Compound & Space group & Theory & Result \\
\hline
Pt7In3 & C2/m & DFT-r2SCAN & minimum Pt–In interatomic distance 2.75 Å \\
PmBiO4 & C2/c & DFT-r2SCAN & valence-band hole effective mass at an angle of 14° to the reciprocal axis c* 2.9 m0; mh* along b 4.6 m0; hole effective mass at 14 degrees from the crystallographic a direction 5.3 m0 \\
CsBe2UF8 & R32 & r2SCAN+U & energy above the hull (EAH) 73 meV per atom; calculated density 4.47 g/cm3 \\
La2NiZn & P21/m & DFT-r2SCAN & C11 49.7 GPa; C12 27.9 GPa; C13 33.9 GPa; C22 66.0 GPa; C23 26.9 GPa; C33 50.8 GPa \\